Calculated properties

When Mo on Nb's site in NbOF3 [Cmcm] (in the growth that favours it most) is calculated with r2SCAN+rVV10 with HSE06 band edges (remark: further charges may be stable), the formation energy with Fermi level in mid gap is -1.18 eV.
When tetragonal MgBeSe2 [#122] is calculated with r²SCAN, the largest Pockels coefficient is 0.18 pm/V, the largest n3r is 2.01 pm/V and the largest n3r over the permittivity along the field is 0.27 pm/V.
When hexagonal Ba3Fe2RhO9 [#186] is calculated with r2SCAN with spin–orbit coupling, the magnetic anisotropy constant is 0.56 MJ/m³ and the magnetic anisotropy energy is 0.23 meV per magnetic atom.
When a film of cubic SnF3(100) on cubic PbSe(100) is calculated with r2SCAN+rVV10 with HSE06 band edges (remark: this method missed its lab check), the conduction offset (film less substrate) is 0.35 eV.
We ran r2SCAN+rVV10 on orthorhombic CsZnAuS2 [#67] and found that its field gradient Vzz (Au) is -49.9 ×10²¹ V/m², its field gradient's asymmetry (Au) is 0.59, its quadrupole coupling size (Au) is 660 MHz and its highest NQR line (Au) is 348 MHz.
When p-type conduction in orthorhombic BaBiO2I [#63] is calculated with HSE06 with spin–orbit coupling, the Seebeck coefficient at 900 K (doping 1e+18 per cm³) is 808 μV/K, the Seebeck coefficient at 900 K (doping 1e+19 per cm³) is 610 μV/K, the Seebeck coefficient at 900 K (doping 1e+20 per cm³) is 412 μV/K and the Seebeck coefficient at 900 K (doping 1e+21 per cm³) is 224 μV/K.
We ran r²SCAN on amorphous Zr63Ti32Ni5 (remark: a learned potential made the glass; the density missed its lab check) and found that its Young's modulus is 60.918 GPa, its mean coordination by solid-angle shells is 12.096 and its mean bond length by solid-angle shells is 3.074 Å.
When the 197Au Mössbauer spectrum of monoclinic Cs4AuHCl2 [#10] is calculated with r2SCAN+rVV10, the quadrupole splitting (Au) is 0.11 mm/s, the field gradient Vzz (Au) is 1.01 ×10²¹ V/m² and the field gradient's asymmetry (Au) is 0.02.
When rhombohedral MgSe [#160] is calculated with r2SCAN+rVV10, the rms displacement along one axis at 298 K (Mg) is 0.125 Å and the rms displacement along one axis at 298 K (Se) is 0.117 Å.
When NbN on a ZnSe(001) substrate is calculated with r²SCAN, the interface energy is 0.91 J/m².
We ran r2SCAN+U+rVV10 on trigonal CoS2O6F2 [#147] (at 300 K) and found that its four phonon percent of heat carrying phonons scattering is 10 and its tunnelling percent of conductivity is 8.
We ran r²SCAN on trigonal Ba3SrRh2O9 [#164] and found that its spin wave stiffness is 205 meV Å² and its exchange stiffness is 1.5 pJ/m.
We ran r²SCAN on Ti3Ta3Pt2 [R32] and found that its field gradient Vzz (Pt) is -1.22 ×10²¹ V/m² and its field gradient's asymmetry (Pt) is 0.00.
When the 197Au Mössbauer spectrum of orthorhombic Mg5Pt6Au [#71] is calculated with r²SCAN, the quadrupole splitting (Au) is -1.14 mm/s, the field gradient Vzz (Au) is -10.7 ×10²¹ V/m² and the field gradient's asymmetry (Au) is 0.18.
When orthorhombic NaV2O5 [#31] is calculated with r2SCAN+U shifted to the HSE06 gap, the efficiency of an ideal solar cell 0.5 μm thick by direct absorption is 10.9 %.
We ran r2SCAN with spin–orbit coupling on tetragonal Mo2CrSi [#131] and found that its magnetic anisotropy constant is -0.13 MJ/m³ and its magnetic anisotropy energy is -0.044 meV per magnetic atom.
When rhombohedral CsRuCl6 [#166] is calculated with r2SCAN with spin–orbit coupling, the orbital moments (spins along c, Ru) is 0.019 μB, the orbital moments (spins along a, Ru) is 0.015 μB and the orbital moments (spins along a, Cl) is 0.006 μB.
We ran r2SCAN with HSE06 band edges on carbon incorporated on the oxygen sublattice in triclinic SrWON2 [#1] (site 1a at 0.25 0.75 0.27) and found that its emission peak if radiative (hole capture at charge -2) is 0.44 eV.
When monoclinic Mn5Co [#12] is calculated with r2SCAN with spin–orbit coupling, the magnetic anisotropy constant is 0.23 MJ/m³ and the magnetic anisotropy energy is 0.020 meV per magnetic atom.
We ran r2SCAN+rVV10 on rhombohedral LiTaO3(11-20) covered by bixbyite Gd2O3(110) and found that its interface dipole is -1.71 eV.
We ran r²SCAN on the 193Ir Mössbauer spectrum of tetragonal Li2Mg2IrAuIn2 [#115] and found that its quadrupole splitting (Ir) is -0.08 mm/s, its field gradient Vzz (Ir) is -0.53 ×10²¹ V/m² and its field gradient's asymmetry (Ir) is 0.00.
When cubic Ba4MnSb3O12 [#229] (at 600 K) is calculated with r2SCAN+U, the frequency below which heat is carried (50%) is 59 cm-1 and the frequency below which heat is carried (90%) is 237 cm-1.
When La2CuSi2 [C2/m] is calculated with r²SCAN, the net magnetic moment is 0.00 μB/atom.
When cubic HfMnRuRh [#216] is calculated with r2SCAN with spin–orbit coupling, the orbital moments (spins along [110], Ru) is 0.004 μB and the orbital moments (spins along [110], Rh) is 0.022 μB.
When the In(101)–B2O3(01−11) interface is calculated with r2SCAN+rVV10, the spacing is 2.92 Å.
We ran r2SCAN with spin–orbit coupling on FePt2 [Cmcm] and found that its orbital moments (spins along b, Fe) is 0.068 μB and its orbital moments (spins along a, Fe) is 0.070 μB.
When tetragonal ThFeAsN [#129] is calculated with r²SCAN, the rms displacement at 298 K (Th, c) is 0.070 Å.
We ran r2SCAN with HSE06 band edges on the calcium self-interstitial in monoclinic Ca4Nb2O9 [#14] (in the growth that favours it most) (remark: further charges may be stable) and found that its formation energy with Fermi level in mid gap is 1.08 eV.
We ran r²SCAN on trigonal AgIr2O6 [#162] and found that its field gradient's asymmetry (Ag) is 0.09, its field gradient Vzz (Ir) is -4.27 ×10²¹ V/m², its field gradient's asymmetry (Ir) is 0.92, its quadrupole coupling size (Ir) is 84.3 MHz and its highest NQR line (Ir) is 47.7 MHz.
We ran HSE06 with a spin-orbit shift on MoO3/Bi2Te3 bilayer (remark: unreliable, as it has next to no gap) and found that its theoretical lower sheet's gap is 0.439 eV and its theoretical upper sheet's gap is 3.037 eV.
When rhombohedral EuC2O2N2 [#161] is calculated with r2SCAN+U, the Curie temperature is 3.7 K, the mean field temperature is 5.1 K, the Curie Weiss temperature is 5.1 K, the magnon bandwidth is 0.56 meV, the spin wave stiffness is 1.3 meV Å² and the exchange stiffness is 0.04 pJ/m.
When gadolinium incorporated on the cerium sublattice in triclinic CeHf3O8 [#1] (in the growth that favours it most) is calculated with r2SCAN with HSE06 band edges, the formation energy with Fermi level at valence band top (charge 0) is 1.10 eV and the formation energy with Fermi level at valence band top (charge -1) is 1.96 eV.